Calculated properties

Task: estimate the RPBE-D3//r2SCAN+rVV10 result for TaCl₅ adsorbed on α-cristobalite SiO₂(101) with a mixed termination of 2.4 trimethylsiloxy and 2.4 OH nm⁻² (coverage 0.61 per nm², intact) (remark: not checked against measurements; distant slab atoms move, so it may depend on the cell's size; one of several forms of this termination).
Answer: adsorption energy (negative if bound) -0.51 eV

Q: What does DD-PBE0 on HSE06 geometries give for a carbon atom occupying an oxygen lattice site (C(O)) in B1 MgO (charge +3, spin 1/2, about Cs symmetry, nucleus: O with 6 Mg at 1.99 to 2.15 Å, 3.94 Å from the atom with the most spin, mean of 2 alike) (remark: this charge is never the stable one)?
A: The ¹⁷O hyperfine coupling (Axx + Ayy + Azz)/3 is -0.84 MHz, the oxygen-17 anisotropic hyperfine constant b, defined by A∥ = a + 2b is -0.42 MHz, the ¹⁷O quadrupolar coupling constant CQ is -0.42 MHz and the net spin within the atom's Voronoi cell is 0.002 electrons.

Q: What does HSE06 on r2SCAN geometries give for a Zn atom (bonded to 4 O at 1.93 to 2.11 Å) in a-In–Ga–Zn–O with cation ratio In:Ga:Zn = 4:2:3 (defect-free, quenched sample 6) (remark: such values missed their lab check; a learned potential made the glass)?
A: The nuclear quadrupole coupling constant C_Q of ⁶⁷Zn is 24.8 MHz.

Q: What does r2SCAN+rVV10//rev-vdW-DF2 give for atomic H adsorbed on Si-terminated IrSi(011) (axes b < a < c) (remark: the same calculation in rev-vdW-DF2 missed its lab check)?
A: The formation energy referenced to gas-phase H₂ is -0.53 eV.

Task: estimate the r2SCAN result for interstitial H in amorphous In-Ga-O with an In/Ga atomic ratio of 1/2 (charge +1, as a hydroxyl whose O is bonded to Ga at 1.85 Å, In at 2.15 Å, with the next O 2.04 Å from H) (remark: a learned potential made the glass; this method's wavenumbers just missed their lab check).
Answer: O-H stretching frequency in the harmonic approximation 3552 1/cm, R_O-H 0.974 Å and Bader net charge on hydrogen 0.61 e

Q: What does RPBE//r2SCAN+rVV10 give for wurtzite ZnO(0001), hydroxylated at 5.6 bridging OH per nm², with F substituted for 0.9 OH per nm² (1.08 nm² cell) (remark: the polar slab has an unscreened field)?
A: The vacuum potential energy step change from the unmodified surface, relative to the deep-slab potential is 0.42 eV.

Q: What does PBEsol on r2SCAN geometries give for vacancy-mediated silicon diffusion in cubic ZrN (Fm3̄m, cubic) (on Zr's site, paired with a vacancy of Zr) (remark: not checked against measurements)?
A: The binding energy of the solute–vacancy pair (positive values mean binding) is 0.32 eV.

Task: estimate the HISS result for Cu on C's site in C (Fd-3m) (net spin 2 μB at charge +1 and 3 μB at charge 0) (remark: the spin is unsure; from an extrapolated curve; such barriers missed their lab check, and real ones can be far lower).
Answer: classical hole trapping barrier from configuration-coordinate potential energy curves, defect charge 0 before capture 0.99 eV

Q: What does r2SCAN give for an O atom (bonded to 1 Ga and 2 Zn; 2.80 Å from the defect) at an O vacancy holding one H (charge +1; as H on metal; the missing O was bonded to 4 Zn; nearest metals Zn at 1.7 Å, Zn at 2.1 Å, Zn at 2.7 Å, Zn at 2.7 Å and Ga at 3.2 Å) in amorphous Ga-Zn oxide (Ga:Zn = 1:5) (remark: not checked against measurements; a learned potential made the glass; without the cell's charged background, about 0.2 eV higher per unit of positive charge; with the core hole its sign may differ)?
A: The O 1s XPS binding energy shift (initial-state approximation) referenced to the mean of all O sites in the defect-free film is -0.22 eV and the O 1s BE shift (initial state only, same atom, defective minus pristine) is -0.09 eV.

Q: What does r2SCAN+rVV10 give for the reaction Si-O + NH3 → Si-NH2 + H-O of one molecule with one Si-O bond in organosilicate glass (SiCOH) with one methyl group to three Si (modelled as Si30C10O55H30) (at one 1.63 Å bond picked for a low product, with the attacked Si bonded to 3 O and 1 C, and the leaving O to 2 Si at an angle of 151° to the bond, before the molecule comes) (remark: the glass is a bond-switching model)?
A: The net Bader charge of the silicon atom under attack is 3.15 e and the Bader charge of the leaving oxygen is -1.65 e.

Task: estimate the RPBE ΔSCF on r2SCAN+rVV10 geometries result for an N atom (bonded to 2 C and Zr, and to Mo of the surface) of intact adsorbed Zr(NMe2)4 on Mo(110)-(2×1)-O (θ = 1/2, 3-fold hollow sites) (coverage 0.89 per nm²) (remark: its lab check passed, but had no case like this; partly dissociated, with a bond stretched by over 18%).
Answer: N 1s core-level binding energy (CLBE, Fermi-level reference, aligned to one measured peak) 398.20 eV

Task: estimate the PBE0-D3(BJ)//ωB97X-D3(BJ) result for dissociative electron attachment to gas-phase Ga(OAc) giving OAc⁻ and Ga (remark: not checked against measurements).
Answer: thermochemical reaction threshold ΔE(0 K) 1.50 eV